DFT results

We ran rev-vdW-DF2 on rhombohedral Ga<sub>5</sub>N<sub>4</sub>Sb in R3m, rhombohedral and found that its density of states within about 0.2 eV of the Fermi energy is 0.133 states/eV per atom.